Computed values

Compound	Space group	System	Method	Lowest optical phonon at the zone centre (negative if imaginary) [cm⁻¹]
Cd3ZnSe3Te	Cm	+1.5% uniaxial strain along [100]	MACE-MPA-0 (machine-learned potential)	33.36
SrSnF6	R-3m	-	LDA+U	-93.78